Simulation summary

Task: estimate the harmonic transition-state theory on optB88-vdW//rev-vdW-DF2 result for the splitting of surface-bound HCOOH into surface-bound COOH and H on the rhodium (211) surface already carrying 1.7 ethylcyclopentadienyl ligands per square nanometer (in-plane cell area 1.78 nm²) (remark: the same calculation in rev-vdW-DF2 missed its lab check on clean surfaces' barriers; any barrier to entering the layer is left out).
Answer: log10 γ (reaction probability per gas-phase collision with the surface, no blocking by the layer, 300 °C) 0.0

Q: What does harmonic transition-state theory on RPBE//rev-vdW-DF2 give for the reaction MoI4* → MoI3* + I* on Mo(110) precovered with 10.7 NH per nm² (1.12 nm² cell) (remark: the barrier may be far too high, as the path may not begin at the reactant's lowest pose; the layer rearranges into a higher form than its reference, and a lower one may exist; may be too fast, as any rise to the separated fragments isn't counted)?
A: The log10 γ (reaction probability per gas-phase collision with the surface, no blocking by the layer, 300 °C) is -6.8.

Task: estimate the harmonic transition-state theory on rev-vdW-DF2 result for HCOOH* → COOH* + H* on ethylbenzene-precovered Ru(10-15) (1.8 molecules/nm²) (1.69 nm² cell, PhEt: ethylbenzene) (remark: this method missed its lab check on clean surfaces' barriers; any barrier to entering the layer is left out; the saddle is mainly another motion than the bond's breaking).
Answer: log10 γ (reaction probability per gas-phase collision with the surface, no blocking by the layer, 300 °C) 0.0

Q: What does harmonic transition-state theory on RPBE//rev-vdW-DF2 give for the dissociation of adsorbed SiH2I2 into adsorbed SiHI2 and H on the Si-terminated C54-TiSi2(111) surface precovered with 3.7 N(CH3)2/nm² (in-plane cell area 1.36 nm²)?
A: The log10 γ (reaction probability per gas-phase collision with the surface, no blocking by the layer, 300 °C) is -17.8.

Q: What does harmonic transition-state theory on RPBE//rev-vdW-DF2 give for the reaction Ir(CH2CHCH2)(CO)3* → Ir(CO)3* + CH2CHCH2* on Ir(111) precovered with 7.4 O per nm² (1.61 nm² cell) (remark: the barrier may be far too high, as the path may not begin at the reactant's lowest pose; a lower path, on which other bonds change too, may exist; may be too fast, as any rise to the separated fragments isn't counted)?
A: The log10 γ (reaction probability per gas-phase collision with the surface, no blocking by the layer, 300 °C) is -25.5.

Task: estimate the harmonic transition-state theory on optB88-vdW//rev-vdW-DF2 result for the reaction Si2Cl6* → 2 SiCl3* on Co/Si-terminated CoSi(100) precovered with 20.5 Co per nm² (in-plane cell area 1.17 nm²) (remark: the same calculation in rev-vdW-DF2 missed its lab check on clean surfaces' barriers; the path may rise further; only an estimate, as no saddle converged; may be too fast, as any rise to the separated fragments isn't counted; further bonds break past the saddle).
Answer: log10 of the reactive sticking probability at 300 °C 0.0

Task: estimate the harmonic transition-state theory on optB88-vdW//rev-vdW-DF2 result for the reaction Cu(dmap)2* → Cu(CH3N(CH2)CH2CH(CH3)O)(dmap)* + H* on Al/Cu-terminated θ-CuAl2(101) (dmap: 1-dimethylamino-2-propoxide) (remark: the same calculation in rev-vdW-DF2 missed its lab check on barriers; it probably has a faster way to split).
Answer: log10 of the reactive sticking probability at 300 °C 0.0